Calculated properties

unsupported 2-cation-layer Hf0.5Zr0.5O2 (001) slab cleaved from the monoclinic P21/c phase, ordering: alternating Hf/Zr planes, in-plane lattice: relaxed, areas: as cut, adsorbates: none; r2SCAN+rVV10 (remark: not checked against measurements; the film left that phase as it relaxed, and what it became depends on the search); ECoN in cation layer 1 from the surface (mean of both sides) 4.9
substrate-free HfO2 film 6 cation layers thick, cut parallel to the (100) plane of the antipolar Pbca crystal, indexed using lattice parameters 10.0, 5.2 and 5.0 Å, applied biaxial strain of +1.5%, nothing adsorbed; r2SCAN+rVV10 (remark: not checked against measurements; it may have no barrier to the lower form; only metastable); ECoN in cation layer 1 from the surface (mean of both sides) 5.3; ECoN in cation layer 2 from the surface (mean of both sides) 6.8; ECoN in cation layer 3 from the surface (mean of both sides) 6.9
unsupported 8-cation-layer ZrO2 (110) slab cleaved from the monoclinic P21/c phase, per face and per 39 Å² cell: 3 O exchanged, each for 2 F; r2SCAN+rVV10 (remark: not checked against measurements); ECoN in cation layer 1 from the surface (mean of both sides) 5.5; ECoN in cation layer 2 from the surface (mean of both sides) 7.4; ECoN in cation layer 3 from the surface (mean of both sides) 6.7; ECoN in cation layer 4 from the surface (mean of both sides) 6.7
unsupported (001) thin film of brookite-phase TiO2 with 6 cation layers, indexed in a 9.2 × 5.4 × 5.1 Å basis, double-sided H2O adsorption, 3 per side per 50 Å² cell; r2SCAN+rVV10 (remark: not checked against measurements); ECoN in cation layer 1 from the surface (mean of both sides) 5.2; ECoN in cation layer 2 from the surface (mean of both sides) 5.7; ECoN in cation layer 3 from the surface (mean of both sides) 5.8
a free-standing (-201) film of 10 cation layers cut from β (C2/m) Ga2O3, indexed on a 12.2 × 3.0 × 5.8 Å cell, bare; r2SCAN+rVV10 (remark: not checked against measurements); ECoN in cation layer 1 from the surface (mean of both sides) 4.6; ECoN in cation layer 2 from the surface (mean of both sides) 4.7; ECoN in cation layer 3 from the surface (mean of both sides) 4.9; ECoN in cation layer 4 from the surface (mean of both sides) 4.9; ECoN in cation layer 5 from the surface (mean of both sides) 4.9